DFT results

| crystal | space group | case | functional | remark | formation energy from the elements [eV atom⁻¹] | expt. |
|---|---|---|---|---|---|---|
| SiO2 | P6_222 | - | DFT (PBEsol) | - | -2.84 | SiO2 (phase not stated): formation enthalpy -217.7 kcal/mol (298 K, crystalline) |
| Ge2Si5C | I-4 | - | DFT (PBE) | - | 0.10 | - |
| NiAl | R-3m | - | DFT-LDA | - | -0.45 | NiAl (cubic, Pm-3m): formation enthalpy -118.4 kJ/mol (298 K) |
| ordered GaP0.5As0.5 | Pmc2_1 | - | MACE-MPA-0 (machine-learned potential) | - | -0.39 | - |
| SnPtS2Se2 | Pm | - | DFT-LDA | doubtful: it includes the strain energy of another functional's geometry | -0.46 | - |
| MoReS2Te2 | Imm2 | - | PET-OMat-S (machine-learned potential) | - | -0.54 | - |
| Ni5PtSi3 | Amm2 | - | r2SCAN meta-GGA | doubtful: it includes the strain energy of another functional's geometry | -0.53 | - |
| AlB3N2P2 | Cm | - | PET-OMAD-S+D3(BJ) (machine-learned potential) | - | -0.32 | - |
| MnP-type NiSi | Pnma | - | AM05 | doubtful: it includes the strain energy of another functional's geometry | -0.58 | formation enthalpy -20.6 kcal/mol (298 K) |
| InGaAlP3 | P3m1 | - | PET-OMat-S (machine-learned potential) | - | -0.40 | - |
| GeIn2Te4 | R3m | - | r2SCAN+rVV10 | - | -0.28 | - |
| NaLi3C2O6 | C2/m | - | r2SCAN meta-GGA | doubtful: it includes the strain energy of another functional's geometry | -1.89 | - |
| TiSi | Cmmm | - | DFT (PBEsol) | - | -0.62 | TiSi (Pnma): formation enthalpy -159 kJ/mol |
| BN | P-6m2 | 2D form, number of layers: 1 | SevenNet-l3i5 (machine-learned potential) | doubtful: it includes the strain energy of another functional's geometry | -1.32 | - |
| Sr2ScTaO6 | Fm-3m | - | DFT (PBE) | - | -3.17 | - |
| RuIrSi4 | R-3m | - | optB88-vdW | doubtful: it includes the strain energy of another functional's geometry | -0.27 | - |
| Ga4PN3 | P-43m | - | DFT (PBE) | - | -0.25 | - |
| B3PN2 | Cmc2_1 | - | DFT-LDA | doubtful: it includes the strain energy of another functional's geometry | -0.80 | - |
| Bi3SbSe2Te4 | Cm | - | SevenNet-0+D3(BJ) (machine-learned potential) | - | -0.28 | - |
| Cs3Rb5O4 | Cm | - | SevenNet-l3i5+D3(BJ) (machine-learned potential) | - | -1.05 | - |
| MnNi2Ge2 | Cmcm | - | DFT (PBE) | - | -0.15 | - |
| ZnSnO3 | C2/m | - | PBE+D3 | - | -1.46 | - |
| V2Sn2S6TeSe | P3m1 | - | rVV10 | - | -0.57 | - |
| WMoSe2Te2 | Pmn2_1 | - | PBE+D3(BJ) | - | -0.33 | - |
| HfTe2 | P-3m1 | sheet, 1 layer | revPBE | doubtful: it includes the strain energy of another functional's geometry | -0.86 | - |
| HfTi2N3 | Immm | - | DFT (PBEsol) | - | -1.94 | - |
| Ga3AlAs2N2 | Pm | - | DFT (PBEsol) | - | -0.37 | - |
| Ge4HfSn2SiO16 | P1 | - | RPBE | doubtful: it includes the strain energy of another functional's geometry | -1.77 | - |
| In2GaSe3 | - | 2D form | PBE+D3 | doubtful: it includes the strain energy of another functional's geometry | -0.49 | - |
| TiIrO4 | Cmmm | - | DFT (PBEsol) | - | -1.94 | - |
| AlInO3 | R3c | - | DFT (PBEsol) | - | -2.32 | - |
| Sb2AsPO10 | C2 | - | SevenNet-l3i5 (machine-learned potential) | - | -1.48 | - |